First-principles data

* α-cristobalite SiO2(101) with a single-silanol surface concentration of 4.9 × 10¹⁴ cm⁻², reaction In-O-H* + SiCl4 → In-O-SiCl3* + HCl (next cycle's ligand exchange; following O-H* + InMe3 → O-InMe2* + CH4 and then O-InMe2* + H2O → O-InMe(OH)* + CH4 and then O-InMe(OH)* + H2O → O-In(OH)2* + CH4; the grafted In is bonded to one O and one OH of the surface), in-plane supercell area of 1.63 nm²: rev-vdW-DF2//r2SCAN+rVV10 (remark: r2SCAN+rVV10 missed its lab check on barriers; a lower path may exist; other bonds change too; the starting surface has a lower form) activation barrier (from an intermediate) 1.07 eV, transition-state energy (relative to the separated reactants) -0.10 eV, reverse barrier (from an intermediate) 1.20 eV
* H-terminated Ge(111) (one H per surface Ge atom), etch step (*Ge)GeHCl2 + H2O(g) → *GeH + GeHCl2(OH)(g) (H2O breaking the last Ge-Ge back bond), simulation cell of 1.25 nm²: HSE06-D3(BJ)//r2SCAN+rVV10 with a ωB97M-V cluster correction (remark: r2SCAN+rVV10 missed its lab check on barriers) activation barrier (from the adsorbed state) 2.06 eV, transition-state energy (relative to the separated reactants) 1.83 eV, reverse barrier (from the adsorbed products) 1.59 eV
* β-phase Si3N4(0001) at coverages of 6.0 NH2 nm⁻² and 6.0 NH nm⁻², reaction N-AlEt2* + NH3 + NH3 → N-AlEt(NH2)* + C2H6 + NH3 (co-reactant's ligand exchange; following N-H* + AlEt3 → N-AlEt2* + C2H6; the grafted Al is bonded to one N and two NH2 of the surface), in-plane supercell area of 1.50 nm²: rev-vdW-DF2//r2SCAN+rVV10 (remark: r2SCAN+rVV10 missed its lab check on barriers; other bonds change too) activation barrier (from the adsorbed state) 1.23 eV
* chlorine-passivated Si(100)-2×1 surface with one chlorine atom on each dimer atom, etch step Cl(g) → Cl (on the site's own Si and its neighbour Si), with the surface's Si-Si (the named bond) parted (the first reaction of Cl• near the Si-Si dimer bond of (*Si)2(*SiCl)SiCl; doped with As; As in place of a subsurface Si, two bonds from the site), simulation cell of 1.18 nm²: r2SCAN+rVV10 (remark: this method missed its lab check on barriers; another bond may react more easily; for very heavy doping, and the dopant's effect is uncertain by about 0.1 eV; no saddle was found; semilocal DFT tends to lower or remove radicals' barriers) activation barrier (from the start of the path) 0.00 eV
* hydroxylated α-Al2O3(0001), with 15.3 bridging OH per nm², reaction O-H* + (O)2Al(OiPr)* → (O)3Al* + iPrOH (later ligand exchange; following O-H* + AlMe2(OiPr) → O-AlMe(OiPr)* + CH4 and then O-H* + O-AlMe(OiPr)* → (O)2Al(OiPr)* + CH4; the grafted Al is bonded to two O and one OH of the surface), 1.37 nm² cell: RPBE//r2SCAN+rVV10 (remark: r2SCAN+rVV10 missed its lab check on barriers) activation barrier 0.72 eV, reverse barrier (from the adsorbed products) 0.28 eV, overall barrier (largest rise from any state to a later one, desorption included) 1.15 eV